Computed values

The reaction Ti* + 4 F* + 4 Sn(acac)2(g) → Ti vacancy + Ti(acac)4(g) + 4 SnF(acac)(g) at a top Ti atom (originally bonded to 4 O and 2 F) on fluorinated anatase TiO2(101) at an F density of 10.3 per nm² (1.16 nm² supercell) was studied in HSE06-D3(BJ)//r²SCAN+rVV10 (remark: r2SCAN+rVV10 missed its lab check on which materials etch), where its overall reaction energy per atom removed equals 4.38 eV.
An interstitial boron atom (B_i) in indium monoarsenide was studied in DFT-HSE06 (remark: a lower state may be missing; this method missed its lab check), where its lowest stable charge equals 0.00 e.